Calculated properties

CoCl2(10-14), ligand transfer Cl* + HCOOH → HCOO* + HCl, which hands HCOO to a top Co atom (originally bonded to 5 Cl), 1.49 nm² supercell / r²SCAN+rVV10 / O-Co separation at the saddle point (bond formed in the reaction): 2.04 Å / H-Cl separation at the saddle point (bond formed in the reaction): 1.34 Å / r(H-O) at the TS, bond broken: 1.63 Å / r(Cl-Co) at the TS, bond broken: 3.03 Å / lower-bound estimate of the imaginary harmonic frequency at the transition state: 83 cm-1